rhombohedral SbFeNi2O6 [R3] (under biaxial strain of -2% in the (0001) plane) was studied in PBE (remark: doubtful), where its net spin moment equals 0.50 μB per atom.